Computed values

With r2SCAN, we obtain for monoclinic Pd8Se2S [#12] a Pd–Se nearest-neighbor distance of 2.47 Å and a Pd–S nearest-neighbor distance of 2.49 Å.
Calculations on orthorhombic NpBa3N4 [#31] with r2SCAN yield a conduction-band density-of-states effective mass of 5.1 m₀, an effective conduction band density of states (300 K) of 2.9e+20 cm⁻³, a spacing of the two lowest conduction bands in the spin channel of the CBM of 0.04 eV, an effective mass (holes) of 0.89 m₀, a hole density-of-states effective mass of 1.1 m₀ and an effective valence band density of states (300 K) of 3.1e+19 cm⁻³.
With r2SCAN, we obtain for Ru2VSi [Fm-3m] a bulk/shear modulus ratio of 1.84, a vl of 7.21 km/s, a shear wave velocity of 4.05 km/s, an average speed of sound of 4.50 km/s, a Debye temp. of 573 K and a κph,min of 1.6 W/m·K.
With r2SCAN, we obtain for triclinic Au13Pd2 [#2] a mean net atomic charge of Pd from Bader analysis of 0.08 e and a mean net atomic charge of Au from Bader analysis of -0.01 e.
Calculations on rhombohedral Rh9WV2 [#166] with r2SCAN yield an atomic volume of 13.7 A^3/atom.
With r2SCAN, we obtain for orthorhombic YPSe [#62] an E_form of -1.66 eV atom⁻¹.
With r2SCAN+rVV10, we obtain for monoclinic V2MnS6 [#12] a magnetic polarization J of 0.36 T and a spin polarization at the Fermi level of 86 %.
Calculations on orthorhombic SnAl2O4 [#40] with r2SCAN shifted to the HSE06 gap yield a direct absorption edge (α = 1 μm⁻¹) of 4.73 eV, a calculated excess of the optical onset over the energy gap of 0.05 eV, a direct absorption edge (α = 10 μm⁻¹) of 4.90 eV, an optical absorption coefficient for vertical transitions at a wavelength of 589 nm of 0.00 per μm and an ideal solar cell efficiency η (thickness L = 0.5 μm, direct absorption) of 0.0 %.
With r2SCAN, we obtain for orthorhombic PtNi6Co5 [#65] an elastic stiffness C44 of 138 GPa, an elastic stiffness C55 of 139 GPa and an elastic stiffness C66 of 169 GPa.
With r2SCAN, we obtain for CaTe2O5 [P21/c] an average Bader volume of Ca of 12.1 Å³, an average Bader volume of Te of 21.0 Å³ and an average Bader volume of O of 16.5 Å³.
Calculations on orthorhombic C5H6N2O2 [#72] with r2SCAN+rVV10 shifted to the HSE06 gap yield a n(0) of 1.76, an ε_inf of 3.08, a refractive index n (λ = 589 nm) of 1.80, a double refraction at long wavelengths of 0.453, a birefringence value (Δn) at λ = 589 nm of 0.517 and a constringence of 23.
Calculations on Ba3InS4Cl [I4/mcm] with HSE06 yield a calculated smallest direct band-gap energy Eg,dir of 3.99 eV and a calculated Eg^SOC of 3.84 eV.
Calculations on monoclinic V2S3O12 [#15] with r2SCAN+U yield an energy separation between the spin-up and spin-down valence band maxima of 1.18 eV and a width of the fully spin-polarized energy window above the CBM of 1.31 eV.
With r2SCAN+U, we obtain for tetragonal MnKCsF4 [#107] a magnetization M of 0.00 μB/atom.
With r2SCAN, we obtain for orthorhombic VAcLiN3 [#63] an average Bader volume of Li of 2.8 Å³, an average Bader volume of Ac of 21.6 Å³, an average Bader volume of V of 7.0 Å³ and an average Bader volume of N of 14.2 Å³.
Calculations on orthorhombic CoTaB3 [#63] with r2SCAN yield an optical absorption per unit volume of a small spherical particle in water between 400 and 700 nm of 13 μm²/μm³ and an optical absorption per unit volume of a small spherical particle in water between 700 and 1350 nm of 3.9 μm²/μm³.
With r2SCAN, we obtain for rhombohedral IrLuSr3O6 [#167] an average Bader volume of Sr of 16.1 Å³, an average Bader volume of Lu of 12.5 Å³, an average Bader volume of Ir of 12.9 Å³ and an average Bader volume of O of 13.6 Å³.
Calculations on cubic NiCs2H6 [#225] with r2SCAN yield an atomic volume of 18.8 A^3/atom.
Calculations on monoclinic SnMn5O8 [#5] with HSE06 yield a calculated smallest direct band-gap energy Eg,dir of 1.37 eV and a calculated Eg^SOC of 1.24 eV.
Calculations on tetragonal ZnCuIrTi [#119] with r2SCAN yield an electric field gradient Vzz at Ti of -0.53 ×10²¹ V/m², a Ti-site field-gradient asymmetry parameter of 0.00, an absolute value of the nuclear quadrupole coupling constant of titanium of 3.18 MHz, a position of the highest-frequency peak in the titanium NQR spectrum of 0.682 MHz, an electric field gradient Vzz at Cu of 0.42 ×10²¹ V/m² and a Cu-site field-gradient asymmetry parameter of 0.00.
With HSE06, we obtain for tetragonal MnTl2CsBr5 [#140] a calculated band gap of 3.97 eV.
With HSE06, we obtain for ScSb [P63/mmc] a calculated band gap of 0.00 eV.
With r2SCAN, we obtain for hexagonal SnHf4C3 [#194] an ε″ (interband, 0.5 eV) of 25, an ε″ (interband, 0.75 eV) of 19, an ε″ (interband, 1 eV) of 27, an ε″ (interband, 1.25 eV) of 27, an ε″ (interband, 1.5 eV) of 22 and an ε″ (interband, 2 eV) of 19.
With r2SCAN, we obtain for monoclinic Pd8Mn2Y [#12] a Mn–Pd nearest-neighbor distance of 2.67 Å, a dNN(Pd–Pd) of 2.72 Å and an Y–Pd nearest-neighbor distance of 2.80 Å.